First-principles data

compound	system	theory	remark	result
reaction Ru(PhEt)(chd)* + O* → Ru(cyclo[CH2CHCHCHCHCH])(PhEt)* + OH* on Ru(0001)	PhEt: ethylbenzene, chd: 1,3-cyclohexadiene	optB88-vdW//rev-vdW-DF2	this method puts whole depositions too far uphill	ΔE_rxn (species adsorbed separately) -1.26 eV
*SiHCl3 → *SiHCl2 + *Cl on NiSi2(111) (Si-terminated)	-	RPBE//rev-vdW-DF2	not checked against measurements	ΔE_rxn (species adsorbed separately) -0.74 eV
the reaction Rh(cyclo[CH2CH2CHCHCH2CHCHCH])(Cp)* → Rh(Cp)* + cyclo[CH2CH2CHCHCH2CHCHCH]* on Rh(111)	-	optB88-vdW//rev-vdW-DF2	this method puts whole depositions too far uphill; a bond is so stretched that an adsorbate may be little more than its pieces	ΔE_rxn (species adsorbed separately) -0.29 eV
the reaction Mo(CH2CHCH2)* + H* → Mo* + CH3CHCH2* on Mo(321)	-	r2SCAN+rVV10//rev-vdW-DF2	this method puts whole depositions too far uphill	ΔE_rxn (species adsorbed separately) 0.92 eV
clean tungsten (110) surface	reaction HfCl4 → HfCl3* + Cl* at a full inhibitor layer of hexafluoroacetylacetone (enol) (bound by Hhfac → C5HO2F6* + ½ H2; 2.0 per nm²), 1.48 nm² cell	rev-vdW-DF2//r2SCAN+rVV10	not checked against measurements	energy of the adsorbed products relative to the separated reactants -1.28 eV
amorphous Si3N4 with 4.3 NH2 and 4.3 NH per nm²	reaction N-H* + Ru(tmm)(CO)3 → N-Ru(CO)3(tmm·H)* (Ru(tmm)(CO)3 = tricarbonyl(trimethylenemethane)ruthenium) at a full inhibitor layer of butanoic acid (bound by nPrCOOH + NH2* → C4H7O2* + NH3; 4.3 per nm²), less one molecule per cell,, 1.16 nm² cell	HSE06-D3(BJ)//r2SCAN+rVV10	not checked against measurements; its edge-sharing tetrahedra may be unusually reactive; one patch of a glass that a learned potential made; the slab has a lower form	energy of the adsorbed products relative to the separated reactants 1.54 eV
formation of SiH* and an adsorbed iodine atom from SiHI* on silicon-terminated C49-type TiSi2(021) (Miller indices for a < c < b)	-	r2SCAN+rVV10//rev-vdW-DF2	not checked against measurements	ΔE_rxn (species adsorbed separately) -0.82 eV
the reaction CH3CH2C* → CH3CHC* + H* on Si-terminated TiSi(210) (axes b < c < a)	-	RPBE//rev-vdW-DF2	not checked against measurements	ΔE_rxn (species adsorbed separately) 0.34 eV
(2×1) Si(100) with F on every dimer atom, one each	etch step F2(g) → F (on a further Si and a further Si) + F (on a further Si), with the surface's Si-Si parted (the first reaction of F2 near the Si-Si back bond of (*Si)SiF3; once the site has reacted with 2 F2; Ge in place of one of the site's Si neighbours), 1.18 nm² cell	rev-vdW-DF2//r2SCAN+rVV10	not checked against measurements; a ligand bridges two atoms, which the equation doesn't show	reaction energy ΔEr from the isolated reactants to the product -5.56 eV
the reaction CHCCHCHCC* → CHCCH* + CHCC* on Si-terminated PtSi(011) (axes b < a < c)	-	RPBE//rev-vdW-DF2	not checked against measurements	ΔE_rxn (species adsorbed separately) 0.97 eV
reaction Ti(N(CH3)2)2(Cp)* → Ti(N(CH3)2)2* + (Cp)* on Al-terminated Al3Ti(110)	-	RPBE//rev-vdW-DF2	this method puts whole depositions too far uphill	ΔE_rxn (species adsorbed separately) 0.12 eV
AlN in non-crystalline form	reaction Al-N + H2 → Al-H + H-N of one molecule with one Al-N bond, at one 1.9 Å bond picked as typical, with the attacked Al bonded to 4 N, and the leaving N to 4 Al at angles of 112°, 116° and 121° to the bond	rev-vdW-DF2 on r2SCAN+rVV10 geometries	the same calculation in r2SCAN+rVV10 missed its lab check on reaction energies; a learned potential made the glass; other bonds change too; the search is unsure in glasses with a metal; the attacked bond doesn't fully break	product-state energy with the free molecule plus empty glass as the zero of energy (negative = more stable) 0.70 eV
elementary step CF3CHCHC(CF3)O* + * → CF3CCHC(CF3)O* + H* on θ-CuAl2(001) with Al termination	-	optB88-vdW//rev-vdW-DF2	not checked against measurements; the surface itself rearranges	ΔE_rxn (species adsorbed separately) 0.64 eV
amorphous Si2N2O	reaction Si-O + NH3 → Si-NH2 + H-O of one molecule with one Si-O bond, lowest found in a search over such bonds	rev-vdW-DF2 on r2SCAN+rVV10 geometries	the same calculation in r2SCAN+rVV10 missed its lab check on reaction energies; a learned potential made the glass; the attacked bond doesn't fully break	product-state energy with the free molecule plus empty glass as the zero of energy (negative = more stable) -0.24 eV
amorphous SiO2 with one OH group per six Si atoms (Si36O75H6 model)	reaction Si-OH + H2O → Si-OH + H2O of one molecule with one Si-OH bond, mean over 3 typical bonds	r2SCAN+rVV10	this method missed its lab check on reaction energies; the glass is a bond-switching model; an exchange, so it measures only a rearrangement of the glass	ΔEr (free gas + empty glass → reacted glass + free gaseous byproduct, < 0 if favorable) 0.00 eV
bare TiN(100)	reaction WCl5 → WCl4* + Cl* at a full inhibitor layer of acetic acid (bound by AcOH → C2H3O2* + ½ H2; 5.6 per nm²), 1.78 nm² cell	r2SCAN+rVV10	not checked against measurements; a product has no bond to the surface, and might desorb	energy of the adsorbed products relative to the separated reactants 1.09 eV
surface dissociation step CH3NH2* + * → CH2NH2* + H* on Co/Si-terminated CoSi(100)	-	r2SCAN+rVV10//rev-vdW-DF2	not checked against measurements; the slab's lower magnetic state isn't used	ΔE_rxn (species adsorbed separately) 0.36 eV
clean copper (111) surface	reaction HfI4 → HfI3* + I* at a full inhibitor layer of acetic acid (bound by AcOH → C2H3O2* + ½ H2; 6.7 per nm²), 1.48 nm² cell	r2SCAN+rVV10	not checked against measurements; the inhibitors move aside, over an unknown barrier	energy of the adsorbed products relative to the separated reactants -2.25 eV
otherwise H-covered Si(110)	reaction GeH2(g) → GeH2* (addition to dangling bonds; the Ge atom bridges the two sites) at two bonded surface atoms (bare Ge and bare Ge), 1.25 nm² cell	r2SCAN+rVV10	not checked against measurements	overall reaction energy, from the separated reactants to the product -2.40 eV
methylated amorphous SiO2 (a model of SiOCH), with 2.8 Si-CH3 and 1.4 OH per nm²	reaction O-H* + PCl3 → O-PCl2* + HCl, 1.45 nm² cell	HSE06-D3(BJ)//r2SCAN+rVV10	not checked against measurements; one patch of a glass that a learned potential made; the slab may have a lower form	energy of the adsorbed products relative to the separated reactants -0.65 eV; overall reaction energy, separated reactants to separated products -0.34 eV; desorption energy of the gaseous by-product 0.31 eV
clean Ge-terminated Si(001)-(2×1)	reaction In (second layer) + Ge (top layer) → In (top layer) + Ge (second layer) (direct exchange between the top two layers; the two bonded atoms swap places directly, with no adatom or vacancy to help), 2.36 nm² cell	r2SCAN+rVV10	not checked against measurements	energy change of the reaction -0.71 eV
surface dissociation step Al(C2H5)Br2* + * → Al(C2H5)Br* + Br* on Al/Sc-terminated Al3Sc(111)	-	r2SCAN+rVV10//rev-vdW-DF2	this method puts whole depositions too far uphill	ΔE_rxn (species adsorbed separately) -0.13 eV
formation of Al(N(CH3)2)(Cp)* and N(CH3)2* from Al(N(CH3)2)2(Cp)* on CoAl(110) terminated by both Al and Co atoms	-	r2SCAN+rVV10//rev-vdW-DF2	this method puts whole depositions too far uphill; the program warned about an electronic state; the slab's lower magnetic state isn't used	ΔE_rxn (species adsorbed separately) -0.07 eV
reaction Ti(CH3NCH2)(N(CH3)2)* → Ti(N(CH3)2)* + CH3NCH2* on Al-terminated γ-TiAl(110)	-	rev-vdW-DF2	this method puts whole depositions too far uphill	ΔE_rxn (species adsorbed separately) 1.08 eV